Simulation summary

formula & symmetry & case & theory & remark & net spin moment [Bohr magnetons per atom] & experiment \\
\hline
monoclinic Cu$_{2}$Ge$_{3}$O$_{8}$ & C2/m, #12 & - & PBEsol+U & not the ground state & 0.15 & - \\
monoclinic V$_{2}$PtS$_{4}$Se$_{2}$ & C2/m, #12 & - & HSE06+D3(BJ) & - & 0.26 & - \\
BaCoCu2O4 & P4/mmm & - & mTASK & - & 0.31 & - \\
ThCr2Si2-type GdIr$_{2}$Si$_{2}$ & - & -1% (001) biaxial strain & MGGAC & - & 0.00 & - \\
Pt$_{4}$VMnHf$_{2}$ & #65 & - & r2SCAN meta-GGA & - & 0.84 & - \\
monoclinic Ni$_{4}$Au & C2/m, #12 & - & HSEsol & - & 0.71 & - \\
theta-MnN & I4/mmm, #139 & +2.4% biaxial (001) strain at constant perpendicular cell length & DFT (PBEsol) & - & 0.00 & - \\
tetragonal LaTi$_{2}$Ga$_{2}$ & I4/mmm, #139 & - & HSE06 hybrid DFT & - & 0.55 & - \\
MnO & Cmc21 & - & HSE12s & doubtful: it relaxed to a cell whose proportions differ from the given one's by over 8% & 0.00 & - \\
tetragonal Hf$_{2}$ZrVN$_{4}$ & P4mm, #99 & - & r2SCAN meta-GGA & not the ground state & 0.28 & - \\
tetragonal Ni$_{7}$Al & I4/mmm, #139 & +1.5% biaxial (100) strain at constant perpendicular cell length & DFT (PBEsol) & - & 0.32 & - \\
hexagonal Ti$_{2}$CoS$_{3}$ & P6$_{3}$22, #182 & - & PBEsol+SOC & not the ground state & 0.47 & - \\
rhombohedral InVO$_{2}$ & R$\bar{3}$m, #166 & sheared by +1.5% between the [0001] and [1$\bar{1}$00] axes & optB88-vdW+U & - & 0.50 & - \\
tetragonal MnRh$_{2}$Al$_{3}$ & P4/mmm, #123 & +1% (110) biaxial strain & DFT (PBEsol) & - & 0.28 & - \\
tetragonal SrRuO$_{3}$ & I4/mcm, #140 & uniaxial ε_[001] = +2%, ε$_{⊥}$ = 0 & r2SCAN meta-GGA & - & 0.40 & unstrained SrRuO3 (orthorhombic): saturation moment per atom = 0.28 μB (low temperature) \\
tetragonal CrAu$_{8}$ & I4/mmm, #139 & - & MN15-L & - & 0.51 & - \\
tetragonal Sc$_{2}$CoIn & P4/mmm, #123 & -1% (100) biaxial strain & HISS & - & 0.30 & - \\
rhombohedral Nb$_{2}$Mn$_{3}$Si & R$\bar{3}$m, #166 & - & DFT-LDA & - & 0.43 & - \\
D019 Fe3Ga & P63/mmc & +0.8% uniaxial strain along [0001] & r2SCAN+SOC & - & 1.80 & - \\
LaCo2Sn2B & P4/mmm & - & HSE06 hybrid DFT & - & 0.38 & - \\
cubic Ni$_{3}$Ag & Pm$\bar{3}$m, #221 & at the lattice parameters of Ni$_{3}$In & r2SCAN meta-GGA & - & 0.46 & - \\
cubic FeTaF$_{6}$ & Fm$\bar{3}$m, #225 & - & vdW-DF-cx & - & 0.38 & - \\
trigonal ZrV$_{2}$S$_{4}$Se$_{2}$ & P$\bar{3}$m1, #164 & - & vdW-DF2 & - & 0.23 & - \\
monoclinic CrAu$_{4}$ & C2/m, #12 & +3% (001) biaxial strain & DFT (PBEsol) & - & 0.00 & - \\